DFT results

optB88-vdW//rev-vdW-DF2 predicts that the surface reaction BO(ads) → B(ads) + O(ads) on Mo(111) (remark: the same calculation in rev-vdW-DF2 missed its lab check) has an activation barrier from the adsorbed reactant of 0.92 eV. RPBE//rev-vdW-DF2 predicts that decomposition of adsorbed CHNH to adsorbed CH and adsorbed NH on Hf/N-terminated HfN(100) (remark: the program warned about an electronic state; a much lower path may exist) has an activation barrier from the adsorbed reactant of 2.18 eV. r²SCAN+rVV10//rev-vdW-DF2 predicts that the reaction SiClF2* → SiF2* + Cl* on Co/Si-terminated CoSi(100) (remark: the same calculation in rev-vdW-DF2 missed its lab check; the slab's lower magnetic state isn't used; the top lies below the separated reactants or products) has an activation barrier from the adsorbed reactant of 0.12 eV. optB88-vdW//rev-vdW-DF2 gives the reaction Ru(cymene)(chd)* → Ru(cyclo[C(C(CH3)2)CHCHC(CH3)CHCH])(chd)* + H* on Ru(0001) precovered with 5.7 NH per nm² (1.59 nm² cell, chd: 1,3-cyclohexadiene, cymene: p-cymene) (remark: the same calculation in rev-vdW-DF2 missed its lab check on clean surfaces' barriers; the barrier may be too high, as the path starts above the reactants' lowest state) an activation barrier from the adsorbed reactant of 1.15 eV. rev-vdW-DF2 predicts that the elementary step CH3CH2OH* → CH3CHOH* + H* on CO-covered Rh(111) with 9.9 preadsorbed CO per nm² (simulation cell of 1.01 nm² in the surface plane) (remark: this method missed its lab check on clean surfaces' barriers; the barrier may be too high, as the path starts above the reactants' lowest state; the barrier may be too low, as DFT didn't follow the whole path) has an activation barrier from the adsorbed reactant of 0.63 eV. r²SCAN+rVV10//rev-vdW-DF2 gives the reaction Co(CH3NC(CH3)NCH2)(Me-amd)* → Co(Me-amd)* + CH3NC(CH3)NCH2* on Co(0001) (Me-amd: N,N'-dimethylacetamidinate) (remark: the same calculation in rev-vdW-DF2 missed its lab check; its magnetic state may differ from rev-vdW-DF2's) an activation barrier from the adsorbed reactant of 0.50 eV. RPBE//rev-vdW-DF2 gives the reaction CH3NH* → CH3N* + H* on Ni-terminated δ-Ni2Si(100) (axes b < a < c) an activation barrier from the adsorbed reactant of 1.56 eV. r²SCAN+rVV10//rev-vdW-DF2 predicts that CH3CCHCCH3* → CH3CCHCCH2* + H* on Al/Rh-terminated RhAl(110) (remark: the same calculation in rev-vdW-DF2 missed its lab check) has an activation barrier from the adsorbed reactant of 0.20 eV.